Simulation summary

| formula | functional | remark | result |
|---|---|---|---|
| crystalline Hf3Pd/a-ZrO2 interface | r2SCAN | a learned potential made the glass; this method failed its lab check | effective workfunction Φ_eff 3.558 eV |
| a-SrTiO3/WS2 monolayer | r2SCAN | a learned potential made the glass; this method failed its lab check | insulator density 3.831 g/cm^3; insulator's high-frequency relative permittivity ε∞ 3.481 |